Computed values

Calculations on La4Bi2O (I4mm) with r²SCAN+rVV10 yield an equilibrium crystal shape (ECS) elongation of 1, a degree of flatness of the equilibrium particle shape of 1.1, a proportion of the equilibrium particle surface occupied by the dominant facet type of 30 %, a weighted surface energy γ̄ (Wulff shape) of 0.861 J/m2, a formation energy at a particle size of 5 nm of -1.436 eV per atom and an ECS sphericity of 0.95.
With HSE06, we obtain for rhombohedral ZnHfO₃ (R3̄c) a computed direct band gap of 5.28 eV.
Calculations on smirnite (Bi₂O₂(TeO₃)) with r2SCAN yield an energy separation to the next conduction band at the CBM of 0.91 eV, a minimum energy spacing between the highest and second-highest valence bands near the band edge of 0.19 eV, an effective hole mass m_h* along the direction of smallest mass of 1.39 m_e, a m_h* along the heaviest direction of 4.65 m_e, a depth of the highest opposite-spin valence state below the valence band maximum of 0.00 eV and a splitting between the top two valence bands at the VBM of 0.29 eV.
With derived from a search for surface states (r²SCAN), we obtain for BaCdAsF (P4/nmm) a surface-to-bulk band gap ratio (semilocal DFT) of 88 %.
With r2SCAN, we obtain for Zr3Ag4 (I4/mmm) a mean atomic volume of 19.5 Å³ per atom.
Calculations on orthorhombic Ti₂Sn₃O₁₀ (Cmm2) with r²SCAN+rVV10 yield an E_f of -2.49 eV per atom.
Calculations on the (10-14) surface of La2NiCoO6 (R-3) with r2SCAN yield an ionisation energy of 5.13 eV.
Calculations on tetragonal PbMg₇Mo₁₆O₃₂ (I4̄2m) with r²SCAN+U yield an E_f of -2.18 eV per atom.
With r²SCAN+rVV10, we obtain for the (210) surface plane of o-hafnia (Pca2₁) (remark: about 0.8 eV more on a face of like energy) an electron affinity (semilocal DFT) of 2.12 eV and a semilocal ionization energy of 7.05 eV. Measurements on HfO2 (phase not stated) find an electron affinity of 2.7 eV.
Calculations on PdSnF6 (R-3) with r²SCAN+rVV10 yield a bulk modulus K of 37 GPa.
With r2SCAN, we obtain for the (110) surface plane of orthorhombic CuIn₃P₂Te₂ (Fmm2) a surface energy σ of 0.78 J/m2.
Calculations on WZ aluminum arsenide with r²SCAN+rVV10 yield a bulk modulus K of 77 GPa. As measured, AlAs (zincblende, F-43m) has a bulk modulus of 77 GPa.
Calculations on orthorhombic CaNb₃O₆ (Immm) with HSE06 yield a mean atomic volume of 12.1 Å³ per atom.
Calculations on monoclinic Pb₂TeO₅ (C2/c) with DD-r²SCANH with spin-orbit coupling yield a computed band-gap energy of 3.92 eV.
Calculations on the (110) surface of BiO2 (C2/c) with r2SCAN yield a surface energy σ of 0.65 J/m2.
With r2SCAN, we obtain for hexagonal Ba₂Cu₆As₃ (P6̄2m) a net spin moment of 0.00 μB per atom.
With r2SCAN, we obtain for the (201) surface of Fe5Ir7 (Cmmm) (remark: on (201), O next to Fe, H to Ir) a H₂O dissociation barrier relative to the adsorbed molecule at the r2SCAN level of 0.62 eV, an activation barrier E_a for dissociative adsorption of H₂O(g) calculated with the r2SCAN functional of 0.11 eV and an E_TS for H₂O dissociation in r2SCAN of 0.113 eV.
Calculations on monoclinic Cs₈Cd₇In₈ReF₄₈ (Cm) with r2SCAN (remark: the magnetic order is undecided) yield a net spin moment of 0.03 μB per atom.
Calculations on triclinic Cs₃PbCu₄(SO₄)₈ (P1) with r²SCAN+U (remark: the magnetic order is undecided) yield a net spin moment of 0.06 μB per atom.
Calculations on orthorhombic tin diselenide (SnSe₂) (Fdd2) with r²SCAN+rVV10 yield a density ρ of 4.49 g/cm³, a formation energy with respect to competing phases of 84 meV atom⁻¹ and an E_coh of 3.32 eV per atom. In the lab, SnSe2 (P-3m1) shows a cohesive energy of 3.03 eV per atom (heats of formation). In the lab, SnSe2 (trigonal, P-3m1) shows a density of 6.01 g/cm³.
Calculations on orthorhombic La₅Pb₂Sb (Pbam) (no spin) with r²SCAN+rVV10 yield an E_f of -0.85 eV per atom.
Calculations on orthorhombic rubidium pentasulfide (Rb₂S₅) (P2₁2₁2₁) with r²SCAN+rVV10 yield an E_f of -0.74 eV per atom.
Calculations on V_N[0] in rhombohedral Th₃AsN₃ (R3̄) with r2SCAN (remark: unsure) yield a change in net spin moment caused by a single vacancy of 0.00 μB.
Calculations on CaU2O6 (Immm) with r2SCAN yield a mean atomic volume of 12.8 Å³ per atom.